Calculated properties

r2SCAN+rVV10 gives a C atom (in C6H16NSi; bonded to 3 H and C; one of 2 alike) of the adsorbed product of the step O-H* + SiMe3(NEt2) → O-SiMe2(NEt2)* + CH4 on OH-terminated α-cristobalite SiO2(101) bearing 4.9 single Si–OH groups per square nanometer (θ = 0.61 nm⁻²) (remark: the product may have lower forms) a carbon–hydrogen bond length of 1.09 angstrom, a r(C-C) of 1.52 angstrom and a height above the topmost non-hydrogen atom of the adsorbate-free surface of 1.7 angstrom.
r2SCAN+rVV10 predicts that a C atom (bonded to 3 H and C) of intact adsorbed EtCOOH on Ru(0001) (clean surface) (θ = 0.99 nm⁻²) has a carbon–hydrogen bond length of 1.09 angstrom, a r(C-C) of 1.52 angstrom and a height above the topmost non-hydrogen atom of the adsorbate-free surface of 4.5 angstrom.
r2SCAN+rVV10 gives a C atom (bonded to 2 H, C and Al; one of 3 alike) of intact adsorbed AlEt3 on hydroxylated α-Al2O3(0001), with 15.3 bridging OH per nm² (coverage 0.73 per nm²) a carbon–hydrogen bond length of 1.10 angstrom, a r(C-C) of 1.54 angstrom, a carbon–aluminum bond length of 2.01 angstrom and a height above the topmost non-hydrogen atom of the adsorbate-free surface of 2.8 angstrom.
r2SCAN+rVV10 predicts that a C atom (bonded to 3 H and C) of intact adsorbed EtSH on OH-terminated m-HfO2(-111) (terminal OH: 2.3 nm⁻², bridging OH: 2.3 nm⁻²) (θ = 0.76 nm⁻²) has a carbon–hydrogen bond length of 1.09 angstrom, a r(C-C) of 1.52 angstrom and a height above the topmost non-hydrogen atom of the adsorbate-free surface of 2.1 angstrom.
r2SCAN+rVV10 predicts that a C atom (in C2H6In; bonded to 3 H and In; one of 2 alike) of reacted InMe3 (split into C2H6FIn (with F from the slab, with no bond to the surface) and CH3 (on Si)) on Si(100)-(2×1) with two F atoms per dimer, one at each end (θ = 0.85 nm⁻²) (remark: other products may be lower) has a carbon–hydrogen bond length of 1.09 angstrom, a carbon–indium bond length of 2.12 angstrom and a height above the topmost non-hydrogen atom of the adsorbate-free surface of 1.3 angstrom.
r2SCAN+rVV10 predicts that a C atom (in CH3; bonded to 3 H, and to Ir of the surface) of the adsorbed product of the step Pt(MeCp)Me3 → Pt(MeCp)Me2* + Me* on Ir(111) (clean surface) (θ = 0.98 nm⁻²) (remark: the product may have lower forms) has a carbon–hydrogen bond length of 1.09 angstrom, an adsorbate–substrate bond distance d(C–Ir) of 2.11 angstrom and a height above the topmost non-hydrogen atom of the adsorbate-free surface of 2.2 angstrom.
r2SCAN+rVV10 gives a C atom (bonded to 3 H and C) of intact adsorbed acetic acid on bare Ge(100) p(2×2) surface with tilted dimers (θ = 0.78 nm⁻²) a carbon–hydrogen bond length of 1.09 angstrom, a r(C-C) of 1.49 angstrom and a height above the topmost non-hydrogen atom of the adsorbate-free surface of 3.4 angstrom.
r2SCAN+rVV10 gives a C atom (in C5H7O2, which has no bond to the surface; bonded to 3 H and C; one of 2 alike) of reacted acetylacetone (enol) (split into C5H7O2 (with no bond to the surface) and H (on N)) on β-Si3N4 (0001) facet functionalized with NH2 at 6.0/nm² and NH at 6.0/nm² (θ = 0.67 nm⁻²) (remark: other products may be lower) a carbon–hydrogen bond length of 1.09 angstrom, a r(C-C) of 1.52 angstrom and a height above the topmost non-hydrogen atom of the adsorbate-free surface of 3.7 angstrom.